At the MS-B86bl level, Ag<sub>4</sub>LiBr<sub>5</sub> (space group I4/m) shows a computed band gap of 1.4 eV.